Calculated properties

* gas-phase reaction GaH2(NH2) → GaH + NH3: PBE0-D3(BJ) magnitude of the imaginary frequency at the transition state 1459 cm⁻¹, breaking Ga-H bond length in the transition state 1.641 Å, breaking Ga-N bond length in the transition state 2.005 Å, N···H separation in the TS structure for the nascent bond 1.503 Å
* gas-phase reaction SiH3Me + NH3 → SiH3(NH2) + CH4: PBE0-D3(BJ) magnitude of the imaginary frequency at the transition state 1185 cm⁻¹, breaking N-H bond length in the transition state 1.166 Å, breaking Si-C bond length in the transition state 2.342 Å, C···H separation in the TS structure for the nascent bond 1.560 Å, Si···N separation in the TS structure for the nascent bond 1.876 Å
* the gas-phase reaction SiH2I2 → SiHI + HI: ωB97M-V magnitude of the imaginary frequency at the transition state 338 cm⁻¹, breaking Si-H bond length in the transition state 1.745 Å, breaking Si-I bond length in the transition state 3.004 Å, I···H separation in the TS structure for the nascent bond 1.782 Å
* gas-phase reaction Al(CH3CH(CH2)CH3)2(N(CH3)2) → AlH(CH3CH(CH2)CH3)(N(CH3)2) + CH3C(CH2)CH3: PBE0-D3(BJ) absolute value of the TS imaginary frequency 640 cm⁻¹, C-H bond length in the transition state (breaking bond) 1.715 Å, Al-C bond length in the transition state (breaking bond) 2.10 Å, TS Al···H distance (bond formation) 1.668 Å